Pb2TeSe6 [C2/m]
functional: r²SCAN
remark: doubtful
density of states within about 0.4 eV of the Fermi energy: 0.225 states/eV per atom

IrGaO4 (iridium gallium oxide) [I4_1md]
functional: GGA-PBEsol
density of states within about 0.4 eV of the Fermi energy: 0.385 states/eV per atom
VRH shear modulus G: 99.21 GPa
Young's modulus (Voigt–Reuss–Hill average): 261.6 GPa
C11: 453.9 GPa
C12: 65.41 GPa
C13: 170.8 GPa

TiZrGeSi3 [C2]
functional: MS2
density of states within about 0.4 eV of the Fermi energy: 0.349 states/eV per atom

SnGe2Sb2Te6 [R3m]
functional: r2SCAN+rVV10
density of states within about 0.4 eV of the Fermi energy: 0.221 states/eV per atom

Ba2Sr2InGa3Al4 [I4mm]
functional: LDA+U+SOC
density of states within about 0.4 eV of the Fermi energy: 0.372 states/eV per atom

Pd-Al compound Pd3Al [I4/mcm]
functional: BEEF-vdW
density of states within about 0.4 eV of the Fermi energy: 0.560 states/eV per atom

TiTeSe [Cm]
functional: HSE06+D3(BJ)
density of states within about 0.4 eV of the Fermi energy: 0.257 states/eV per atom
mixing energy relative to TiTe2 and TiSe2 in the P-3m1 structure: 16.18 meV atom⁻¹

HfTi4NbN6 (hafnium titanium niobium nitride) [P4/mmm]
functional: GGA-PBEsol
density of states within about 0.4 eV of the Fermi energy: 0.414 states/eV per atom
VRH shear modulus G: 186.7 GPa
Young's modulus (Voigt–Reuss–Hill average): 462.4 GPa
C11: 537.6 GPa
C12: 250.0 GPa
C13: 109.8 GPa

La4Cu3Ge [Pmm2]
functional: GGA-PBEsol
density of states within about 0.4 eV of the Fermi energy: 1.057 states/eV per atom
highest phonon frequency at q = 0 for the cell used in the calculation: 182.4 1/cm

Sn4Se5S [P2/m]
functional: rVV10
density of states within about 0.4 eV of the Fermi energy: 0.474 states/eV per atom
highest phonon frequency at q = 0 for the cell used in the calculation: 191.2 1/cm
mixing energy relative to Sn2Se3 and Sn2S3 in the R-3m structure: -0.172 meV atom⁻¹

Bi3Y3La3Te2Se [Cm], at 1 GPa
functional: GGA-PBEsol
density of states within about 0.4 eV of the Fermi energy: 0.466 states/eV per atom

titanium(IV) phosphide [Pnma]
functional: GGA-PBEsol
density of states within about 0.4 eV of the Fermi energy: 0.434 states/eV per atom

In2B2As3Sb [Cm]
functional: HSE06
density of states within about 0.4 eV of the Fermi energy: 0.088 states/eV per atom

Ba3ZrAl2O9 (barium zirconium aluminum oxide) [P-3m1]
functional: r²SCAN
density of states within about 0.4 eV of the Fermi energy: 0.720 states/eV per atom
highest phonon frequency at q = 0 for the cell used in the calculation: 713.8 1/cm

Sc-Mg compound Sc2Mg [Cmcm]
functional: r²SCAN
density of states within about 0.4 eV of the Fermi energy: 1.197 states/eV per atom

V-Pd-Pt compound VPdPt2 [P4/mmm]
functional: WC
density of states within about 0.4 eV of the Fermi energy: 1.041 states/eV per atom
DOS spin polarization near EF: 68.02 %
maximum local spin moment: 1.351 μB

Mg2Eu2SiGe [Pmc2_1]
functional: r²SCAN
density of states within about 0.4 eV of the Fermi energy: 2.071 states/eV per atom
DOS spin polarization near EF: 97.87 %
VRH shear modulus G: 36.03 GPa
Young's modulus (Voigt–Reuss–Hill average): 86.85 GPa
maximum local spin moment: 6.899 μB
ν_VRH: 0.205

Mn2Ge [I4/mmm]
functional: mBEEF
density of states within about 0.4 eV of the Fermi energy: 0.713 states/eV per atom
DOS spin polarization near EF: 15.70 %
maximum local spin moment: 3.081 μB

SnHfTe3S [P-1]
functional: HSE12s
density of states within about 0.4 eV of the Fermi energy: 0.297 states/eV per atom

Sc-Ti-Pd compound Sc2TiPd3 [P2/m]
functional: GGA-PBEsol
density of states within about 0.4 eV of the Fermi energy: 0.998 states/eV per atom

Co2CdGe2 [C2/m]
functional: SG4
density of states within about 0.4 eV of the Fermi energy: 0.915 states/eV per atom

Ba2Co3IrCu2 [Pm]
functional: GGA-PBEsol
density of states within about 0.4 eV of the Fermi energy: 0.727 states/eV per atom
DOS spin polarization near EF: -26.84 %
VRH shear modulus G: 33.04 GPa
Young's modulus (Voigt–Reuss–Hill average): 86.94 GPa
highest phonon frequency at q = 0 for the cell used in the calculation: 290.8 1/cm
maximum local spin moment: 1.303 μB

Ca4TaNbAs6 (calcium tantalum niobium arsenide) [C2]
functional: HSE06
density of states within about 0.4 eV of the Fermi energy: 0.109 states/eV per atom

BaMnNiSb2 [F222]
functional: vdW-DF-cx
density of states within about 0.4 eV of the Fermi energy: 0.668 states/eV per atom
DOS spin polarization near EF: -6.26 %
maximum local spin moment: 3.212 μB

Mo2W4C3Si3 [P3m1]
functional: HSE06
density of states within about 0.4 eV of the Fermi energy: 0.317 states/eV per atom

W4La2SiGe3C2 [I4mm], -0.8% uniaxial strain along [110]
functional: r²SCAN
density of states within about 0.4 eV of the Fermi energy: 0.405 states/eV per atom
energy difference ΔE with respect to the unstrained lattice: 1.342 meV atom⁻¹
uniaxial stress (+ tensile, − compressive): -3.112 GPa

Ba3FeBi2O9 [P-3m1], +4.5% shear strain between [11-20] and [1-100]
functional: r2SCAN+rVV10
density of states within about 0.4 eV of the Fermi energy: 0.085 states/eV per atom
DOS spin polarization near EF: -19.12 %
maximum local spin moment: 3.842 μB

Ba3Mg4O7 (barium magnesium oxide) [Immm]
functional: GGA-PBEsol
density of states within about 0.4 eV of the Fermi energy: 0.089 states/eV per atom

FeCoSi4 (iron cobalt silicide) [I422]
functional: HSE06
density of states within about 0.4 eV of the Fermi energy: 0.317 states/eV per atom
VRH shear modulus G: 125.6 GPa
Young's modulus (Voigt–Reuss–Hill average): 314.1 GPa
C11: 401.4 GPa
C12: 131.6 GPa
C13: 104.3 GPa

Rh-Sn compound Rh3Sn [Fmmm]
functional: r²SCAN
density of states within about 0.4 eV of the Fermi energy: 1.050 states/eV per atom

Y2CoNiSe6 [R-3]
functional: WC
density of states within about 0.4 eV of the Fermi energy: 0.606 states/eV per atom

ZrMo2S8 (zirconium molybdenum sulfide) [C2/m]
functional: rVV10
density of states within about 0.4 eV of the Fermi energy: 0.234 states/eV per atom
VRH shear modulus G: 19.25 GPa
Young's modulus (Voigt–Reuss–Hill average): 48.20 GPa
ν_VRH: 0.252